DFT results

Task: estimate the rev-vdW-DF2//r²SCAN+rVV10 result for the reaction N-MoCl4* + NH3 + NH3 → N-MoCl3(NH2)* + NH3·HCl (co-reactant's ligand exchange; following N-H* + MoCl5 → N-MoCl4* + HCl; the grafted Mo is bonded to one N of the surface; one surface proton has also moved) on β-Si3N4(0001) terminated with 6.0 NH2 and 6.0 NH groups per nm² (1.50 nm² cell) (remark: not checked against measurements).
Answer: coadsorption energy of the two molecules prior to reaction (negative when bound) -1.20 eV and energy change from separated reactants to products still adsorbed on the surface -0.64 eV

Q: What does HSE06-D3(BJ)//r²SCAN+rVV10 give for the reaction O-H* + SiMe3(NMe2) + MeNH2 → O-SiMe3* + HNMe2 + MeNH2 (first ligand exchange) on hydroxylated α-cristobalite SiO2(101) with 4.9 single silanols per nm² (1.63 nm² cell) (remark: not checked against measurements)?
A: The coadsorption energy of the two molecules prior to reaction (negative when bound) is -1.83 eV, the reaction energy from separated reactants to separated products is -0.93 eV, the reaction energy from separated reactants to separated products, best site found is -1.10 eV, the energy change from separated reactants to products still adsorbed on the surface is -1.58 eV and the ΔE_des for release of both gas-phase products is 0.65 eV.

Task: estimate the HSE06-D3(BJ)//r²SCAN+rVV10 result for the etch step (*Si)2(*SiH)SiF + HF(g) + NH3(g) → (*Si)2SiF2 + *SiH2 + NH3(g) (HF breaking the Si-Si dimer bond, with NH3 as the proton's relay) on Si(100)-(2×1), with one H on each dimer atom (1.18 nm² cell) (remark: not checked against measurements).
Answer: coadsorption energy of the two molecules before reaction (negative = bound) -0.91 eV, reaction energy from the separated reactants to the separated products -1.38 eV, reaction energy with products still adsorbed, relative to the separated reactants -1.57 eV and reaction energy of the product desorption step 0.19 eV

Q: What does HSE06-D3(BJ)//r²SCAN+rVV10 give for the etch step (*Si)GeF3 + HF(g) + H2O(g) → *SiH + GeF4(g) + H2O(g) (HF breaking the last Ge-Si back bond, with H2O as the proton's relay; once the site has reacted with 2 HF) on (100)-(2×1) Si0.5Ge0.5 with one H on each dimer atom (at a site where one Ge atom starts bonded to F at 1.72, F at 1.74, F at 1.74, Si at 2.39 Å, 1.22 nm² cell) (remark: not checked against measurements; one random arrangement of the alloy)?
A: The coadsorption energy of the two molecules before reaction (negative = bound) is -0.75 eV, the reaction energy from the separated reactants to the separated products is 0.39 eV, the reaction energy with products still adsorbed, relative to the separated reactants is 0.43 eV and the energy to desorb both gaseous products is -0.04 eV.